DFT results

crystal  symmetry  functional  shear modulus [GPa]  tensile modulus [GPa]
Sr2Th3CSb3  #193  DFT-r2SCAN  33  84
AlV2Se4  #2  r2SCAN+rVV10  46  114